Calculations on TiCoAl2 [Fm-3m] (at 4.5 GPa) with GGA-PBEsol yield a density of states within about 0.2 eV of the Fermi level of 1.000 states/eV per atom, a mean Fermi velocity of 1.872 10⁵ m/s and a spin polarisation near the Fermi level of 77.70 %. Calculations on MoReS8W2 [P-6m2, #187] with LDA yield a formation energy of -0.90 eV/atom. Calculations on FeNi5O6 [C2/m, #12] ((001)-plane biaxial strain: +1%) with GGA-PBE (remark: not the ground state) yield a largest spin moment on one atom of 3.603 μB, an energy relative to the unstrained cell of 1.286 meV/atom and a mean in-plane stress, positive in tension of 2.212 GPa. With GGA-PBE, we obtain for AsIMg2 [R3m, #160] a density of 3.140 g/cm³, a mean distance to the nearest neighbour of 2.632 Å, a lattice constant a of 4.461 Å, a lattice constant c of 23.05 Å and a mean distance from the I site to its 4 nearest neighbours of 3.120 Å.